Crystal & Space group & System & Method & Result \\
\hline
Zr3S2Se4 & R3 & P = 1.5 GPa & r²SCAN+D3(BJ) & lattice constant a 6.441 Å; lattice constant c 17.75 Å; ρ_calc 5.104 g/cm3; ⟨d_NN⟩ 2.607 Å; shortest Zr nearest-neighbour distance 2.552 Å; maximum distance from Zr to its first-shell neighbors 2.686 Å \\
CuGa3As2Se2 & P-4m2 & P = 4.5 GPa & DFT-r2SCAN & mean atomic volume 21.1 Å³/atom \\
In4NAs3 & Pmm2 & - & r²SCAN+D3(BJ)-ATM & theoretical bandgap 0.00 eV \\
Cs2AuH5 & I4mm & - & MGGAC & m_e* 0.83 m0 \\